Calculated properties

1. gaseous Nb(NEt2)3⁻, quartet, anion of: tris(diethylamido)niobium: ωB97X-D3(BJ) Nb-N distance (center to ligand) 2.106 Å, N-Nb-N angle 120 degrees
2. 2×1-reconstructed Si(001) with rebonded SB steps, otherwise H-terminated, reaction SiH2Cl2(g) → SiHCl2* + H* (dissociative adsorption) at the two atoms of the upper terrace's last dimer (bare Si and bare Si), 4.73 nm² supercell: RPBE//r²SCAN+rVV10 (remark: not checked against measurements) adsorption energy before reaction (negative if bound) 0.21 eV, reaction energy (from the separated reactants to the product) -1.77 eV